formula & case & method & net spin on all the Ge atoms [electrons] & net spin on all the V atoms [electrons] \\
\hline
diamond-cubic germanium & vanadium at a substitutional site, at the experimental lattice, charge -1, S = 1, approximate Td symmetry & HSE06 hybrid DFT & -0.30 & 2.30 \\